DFT results

| Compound | Symmetry | Theory | Formation energy from the elements [eV per atom] | observed |
|---|---|---|---|---|
| TbNi₄B | P6/mmm | r2SCAN | -0.48 | - |
| Mg₂PtAl₃ | P6₃/mmc | r2SCAN | -0.54 | - |
| Hf2MnCo | Fm-3m | r2SCAN | -0.19 | - |
| CaAg₃In₂ | Cmcm | r2SCAN | -0.19 | - |
| Sr2RhAl3 | P63/mmc | r2SCAN | -0.47 | - |
| La₂ScAl₃ | R3̄m | r2SCAN | -0.46 | - |
| Sc₂Au | Pnma | r2SCAN | -0.71 | - |
| Ba₂Ag₄Sn₃Sb | P4̄m2 | r2SCAN | -0.43 | - |
| Tl₂Zn₂CrSe₄ | C2/m | r2SCAN+rVV10 | -0.63 | - |
| Pd₈SbAs₂ | C2/m | r2SCAN | -0.38 | - |
| C₅H₅Cl₂CuNO | P2₁/c | r2SCAN+rVV10 | -0.21 | - |
| BaSrMg₂Ge₂ | P4mm | r2SCAN | -0.63 | - |
| Ca5Sn3O | I4/mcm | r2SCAN | -1.25 | - |
| CeSbTe | P4/nmm | r2SCAN+rVV10 | -1.39 | - |
| KRhBr₄ | C2/c | r2SCAN+rVV10 | -0.98 | - |
| Ba3Sb2 | P-3m1 | r2SCAN+rVV10 | -1.28 | Ba3Sb2 (phase not stated): formation enthalpy -733 kJ/mol |
| CsHgF₂ | P2₁/c | r2SCAN | -2.07 | - |
| Sr₃PuN₄ | Fmm2 | r2SCAN | -1.04 | - |
| Sc4Pt2Zn3 | P-3m1 | r2SCAN | -0.79 | - |
| Y3TaN4 | Cmmm | r2SCAN | -1.74 | - |
| Rb2ZnPu3O12 | R-3m | r2SCAN | -2.33 | - |
| TaRh8 | I4/mmm | r2SCAN | -0.27 | - |
| Ag₂PbSiF₈ | P2/m | r2SCAN | -2.43 | - |
| RhPt₆Zn | P4/mmm | r2SCAN | -0.19 | - |